[DFT (PBEsol)] VNiGe in Pnma, (001) surface, 3.5 Å film: work function = 4.39 eV
[DFT (PBEsol)] Y2Au2Pb, (100) film, about 8 Å thick, with Cu for the outermost Au: work function = 3.48 eV
[r²SCAN+SOC] WRh3 in I4/mmm, (100) surface, 9.5 Å film: work function = 4.85 eV
[HSE12] LaIrRhSnP in P4/nmm, (100) surface, 8.2 Å film: work function = 3.97 eV
[DFT (r2SCAN)] MgZr2Ir3 in P4/mmm, (110) surface, 9.3 Å film: work function = 4.33 eV
[DFT (PBEsol)] Ba6Au2Al in Fmmm, (100) surface, 8.5 Å film: work function = 2.53 eV
[DFT (PBEsol)] Y5CuGa4 in P4/mmm, (110) surface, 9.8 Å film: work function = 3.44 eV
[DFT (PBEsol)] Mn3Ru2CoAs3 in Amm2, (010) surface, 22.0 Å film: work function = 4.35 eV